Calculated properties

[HSE06] ordered GaSb0.875P0.125 [P3m1]: mixing enthalpy with respect to P63mc GaP and P63mc GaSb = 24.59 meV atom⁻¹
[BEEF-vdW] ordered GaSb0.25P0.75 [P63mc]: mixing enthalpy with respect to P63mc GaP and P63mc GaSb = 45.85 meV atom⁻¹